Task: estimate the HSE06 result for a vacancy–H defect pair (V_Si–Hᵢ) in α-quartz silicon dioxide (charge -2, spin 1/2, about C1 symmetry, nucleus: Si with 5 O at 1.63 to 1.87 Å, 1.64 Å from the atom with the most spin) (remark: the isotropic part lacks core polarization).
Answer: isotropic ²⁹Si hyperfine coupling a 48.5 MHz and axial ²⁹Si hyperfine coupling b (A∥ = a + 2b) -1.11 MHz

Task: estimate the r²SCAN result for an O atom (bonded to 3 In at 2.10 to 2.13 Å) in amorphous indium gallium zinc oxide with an atomic ratio of In:Ga:Zn = 4:2:3 (pristine, quenched model 1) (remark: such values missed their lab check; a learned potential made the glass).
Answer: quadrupole coupling C_Q of ¹⁷O 4.34 MHz and field-gradient asymmetry η 0.11

Q: What does PBEsol on r²SCAN+rVV10 geometries give for rutile TiO₂–SiO₂ with (110) superlattice ordering (1 and 3 cation planes in turn, stress-free, space group Pmm2, the ideal rutile cell's axes a ≤ b) (remark: this method missed its lab check)?
A: The optical permittivity along a is 4.34, the optical permittivity along b is 4.34 and the optical permittivity along c is 4.90.

Task: estimate the ωB97X-D3(BJ) result for gaseous NFCl⁻ (triplet, in loosely held pieces, anion of: chlorofluoronitrogen) (remark: a ground state's spin is unsure).
Answer: Hirshfeld charge on the N atom -0.06 e, Hirshfeld charge on the F atom -0.05 e, Hirshfeld charge on the Cl atom -0.89 e, Hirshfeld spin population on the N atom 1.69, Hirshfeld spin population on the F atom 0.26 and Hirshfeld spin population on the Cl atom 0.06

Task: estimate the ωB97X-D3(BJ) result for gaseous V(SH)3⁺ (doublet, cation of: tris(sulfanyl)vanadium).
Answer: zero-point energy 0.763 eV, lowest harmonic wavenumber 105 cm-1 and highest harmonic wavenumber 2718 cm-1

Task: estimate the DLPNO-CCSD(T)/CBS//B3LYP-D4 plus ωB97M-V/SMD solvation result for the formation of AsH₃ and In(OH)₃(H₂O) from H₂O and In(OH)₂(AsH₂)(H₂O) in aqueous solution (non-ionized species at 1 mol·L⁻¹ in pure water, solvent not modeled explicitly) (remark: checked against only a few measurements).
Answer: Gibbs energy of reaction at 25 °C 39.5 kJ/mol

Q: What does HSE06 + Boltzmann transport with a constant mean free path give for NiCuSb₂ (space group No. 164) (r2SCAN-relaxed structure) (remark: the same calculation in r2SCAN missed its lab check; the mean Hall coefficient's sign depends on the scattering that is assumed)?
A: The ordinary weak-field Hall coefficient at 295 K (negative if electron-like) (field along a) is 1.20 ×10⁻¹⁰ m³/C, the ordinary weak-field Hall coefficient at 295 K (negative if electron-like) (field along c) is 1.53 ×10⁻¹⁰ m³/C and the ordinary weak-field Hall coefficient at 295 K (negative if electron-like) (averaged over directions) is 1.31 ×10⁻¹⁰ m³/C.

Task: estimate the r²SCAN result for an O atom (neighbours Ga at 1.95 Å (which has 5 O), In at 2.17 Å (6 O), In at 2.19 Å (5 O), In at 2.20 Å (4 O); 3.11 Å from the defect) at an O vacancy holding one H (charge 0; as H on metal; the missing O was bonded to 1 In, 1 Ga and 1 Zn; nearest metals Zn at 2.1 Å, Ga at 2.2 Å, In at 2.3 Å, Zn at 2.8 Å and In at 3.0 Å) in amorphous InGaZnO4 of low density (5.24 g/cm³) (remark: not checked against measurements; a learned potential made the glass; this form is never the stable one in HSE06).
Answer: isotropic ¹⁷O hyperfine coupling -72.8 MHz, principal ¹⁷O hyperfine value (smallest in size) -62.8 MHz, principal ¹⁷O hyperfine value (middle in size) -63.2 MHz and principal ¹⁷O hyperfine value (largest in size) -92.5 MHz